Computed values

PET-OMat-S (machine-learned potential) run on hexagonal CuGeNi6 (space group P-6m2, no. 187), neutral He interstitial defect (He_i), 24-atom cell, from the pure elements finished: defect formation energy = 45.87 eV